Computed values

compound; symmetry; case; method; remark; result
tetragonal CoCu₃Al₄ (110) surface; P4/mmm; 4.1 Å film; r2SCAN+rVV10; doubtful; spin polarization near EF -22.94 %
tetragonal Cs₂SnCl₂I₂ (100) surface; I4/mmm; 8.3 Å film; r2SCAN; -; IP 4.95 eV
tetragonal BaY₂O₂ (101) surface; I4/mmm; 7.7 Å film; HSE06; -; electronic DOS in a window of about ±0.2 eV centered on the Fermi energy 0.311 states/eV per atom
CaMgGe; Pnma; -; HSE03+SOC; -; volume per atom 23.4 Å3/atom
tetragonal LaAuAl₆; P4/mmm; -; r2SCAN; -; volume per atom 20.0 Å3/atom
Sc3AsTe3; P21/m; -; r2SCAN; -; formation energy from the elements -1.45 eV atom⁻¹
monoclinic RbBr₂Cl (010) surface; Cm; 12.8 Å film; LDA; doubtful: it includes the strain energy of another functional's geometry; surface formation energy 0.12 J m⁻²
rhombohedral Ca₂Pd₃Si; R3̄m; neutral Ca antisite on the Pd site (Ca(Pd)), 24-atom cell; HSE06; -; electronic DOS in a window of about ±0.4 eV centered on the Fermi energy 0.310 states/eV per atom
monoclinic In₃P₂As; C2; -; HSE06; -; shortest nearest-neighbor distance 2.556 Å
tetragonal NiSi (110) surface; P4/mmm; 9.2 Å film; PBEsol; -; electronic DOS in a window of about ±0.2 eV centered on the Fermi energy 0.493 states/eV per atom
orthorhombic Pb₂SnS₃ (010) surface; Pmmn; 12.4 Å film; LDA; -; calculated Eg (direct) 1.177 eV
La₂Pd₂Sn; -; (100) thin film, about 12 Å thick (on the ordered crystal's own axes); HSE06; -; calculated bandgap 0.00 eV
cubic GdTi₁₅C₁₆; Im3̄m; -; HSE06; -; "electronic DOS in a window of about ±0.4 eV centered on the Fermi energy 0.119 states/eV per atom; spin polarization near EF 1.60 %; maximum spin magnetic moment on a single atom 6.881 μ_B"
URuB4; Cmmm; (010) surface, 4.7 Å film; PBEsol; -; calculated bandgap 0.00 eV
Tl2GeF6; Fm-3m; (110) surface, 12.0 Å film; PBEsol; -; conduction band minimum below the vacuum level 3.13 eV
Zr4Ti2Ni9; Cm; -; HSE06; -; electronic DOS in a window of about ±0.4 eV centered on the Fermi energy 0.581 states/eV per atom